With PET-OMat-S (machine-learned potential), we obtain for trigonal Zr2TaC3 (P-3m1) an enthalpy of formation of -0.87 eV/atom.